Calculated properties

Within scalar-relativistic r2SCAN, the isolated neutral Zn–Cs diatomic system (putative electronic ground state) is found to have an energy of the HOMO with the atoms 1.3 Å apart of -2.63 eV, an energy of the HOMO with the atoms 1.4 Å apart of -2.62 eV, an energy of the HOMO with the atoms 1.5 Å apart of -2.58 eV, an energy of the HOMO with the atoms 1.6 Å apart of -2.53 eV, an energy of the HOMO with the atoms 1.8 Å apart of -2.37 eV and an energy of the HOMO with the atoms 2 Å apart of -2.18 eV.
the isolated neutral Be–Pd diatomic system (putative electronic ground state) was studied in scalar-relativistic r2SCAN, where its energy of the HOMO with the atoms 1.5 Å apart equals -5.55 eV and its energy of the HOMO with the atoms 1.6 Å apart equals -5.46 eV.